Simulation summary

At the r2SCAN+SOC level, the magnesium mercury telluride Mg<sub>3</sub>Hg<sub>2</sub>Te<sub>5</sub> in No. 160 shows a calculated min. direct gap of 0.553 eV. At the DFT-LDA level, intermetallic Rh<sub>2</sub>Ni in No. 71 shows a calculated bandgap of 0.00 eV. At the r²SCAN level, the sodium indium gallium oxide Na<sub>3</sub>In<sub>2</sub>GaO<sub>6</sub> in No. 162 (uniaxially strained by -2% along [0001]) shows a strain energy of 3.455 meV per atom and a uniaxial stress σ (positive in tension) of -4.704 GPa. At the HSEsol level, Sr2Pd3In in R-3m (on the lattice of Ca2Pd3In) shows an electronic DOS in a window of about ±0.2 eV centered on the Fermi energy of 0.335 states/eV per atom. At the mBEEF level, intermetallic CoNi<sub>2</sub> in No. 139 (+1% equibiaxial strain in (001), other strain components zero) shows a calculated bandgap of 0.00 eV. According to BLYP, rocksalt CdO ((001) in-plane biaxial strain of -1.2%) has a lowest optical phonon frequency at Γ (imaginary shown as negative) of 197.8 cm-1. At the PBEsol+SOC level, intermetallic Nb<sub>2</sub>VAu<sub>9</sub> in No. 164 (remark: doubtful: a missing or small moment may come from starting with too little spin, or none) shows a net magnetization of 0.24 μ_B/atom. At the SOGGA11-X level, In3GaAl2As6 in Pmm2 shows a calculated min. direct gap of 2.901 eV. According to TM, intermetallic MgRh<sub>5</sub> in No. 189 has an electronic DOS in a window of about ±0.2 eV centered on the Fermi energy of 1.210 states/eV per atom. According to optB88-vdW, the potassium silver fluoride KAgF<sub>2</sub> in No. 194 has an electron effective mass m* of 0.56 mₑ. At the r2SCAN+rVV10 level, the magnesium copper iodide Mg<sub>2</sub>CuI<sub>6</sub> in No. 12 shows an electronic DOS in a window of about ±0.2 eV centered on the Fermi energy of 0.716 states/eV per atom. According to HISS, the lithium gallium selenide LiGaSe<sub>2</sub> in No. 115 has a calculated min. direct gap of 2.804 eV. In experiments on LiGaSe2 (Pna21), the band gap is 3.65 eV (single crystal, 298 K). At the PET-OMAD-S (machine-learned potential) level, Al4N3P in Pm (+3% biaxial strain in the (001) plane) shows a lowest optical phonon frequency at Γ (imaginary shown as negative) of 164.6 cm-1. According to PET-OMat-S (machine-learned potential), Ta<sub>2</sub>Zr<sub>2</sub>SiGe in No. 74 has a volume per atom of 18.6 A^3/atom. At the PET-OMat-S (machine-learned potential) level, intermetallic Hf<sub>2</sub>Zr<sub>3</sub>Zn in No. 123 shows a lowest optical phonon frequency at Γ (imaginary shown as negative) of 53.52 cm-1. At the r²SCAN level, L12 Cu<sub>3</sub>Pt shows a λ<sub>e</sub>-ph of 0.127 and an electron mean free path λ (300 K) of 30.21 nm.